Formula, Case, Method, Remark, Bader charge of the reacting W atom at the transition state [e], Bader charge of the reacting C atom at the transition state [e], Bader charge of the reacting H atom at the transition state [e]
clean W(110), "reaction HfCp(NMe2)3 → C11H22HfN3* + H* (by C-H scission; HfCp(NMe2)3 = (cyclopentadienyl)tris(dimethylamido)hafnium) at a full inhibitor layer of ethanethiol (bound by EtSH → C2H5S* + ½ H2; 6.1 per nm²), 1.48 nm² cell", r2SCAN+rVV10, an unconfirmed saddle, 0.20, 0.50, -0.24